Calculated properties

HSE06 ΔSCF on r2SCAN+rVV10 geometries run on Si3N4(0001) (β phase, NH2: 6.0 nm⁻², NH: 6.0 nm⁻²), Cr atom (in C5CrO5; bonded to 5 C, and to N of the surface) of the adsorbed product of the step Cr(CO)6 → Cr(CO)5* + CO, coverage 0.67 per nm² (remark: not checked against measurements; the product may have lower forms; less sure for a transition metal in a compound) finished: XPS chemical shift of Cr 2p3/2 vs. Cr bonded to 6 C in Cr(CO)6(g) = -2.60 eV